Simulation summary

Pt2Ta (Cmcm)
functional: r²SCAN
C44: 27.6 GPa
C55: 100 GPa
C66: 97.0 GPa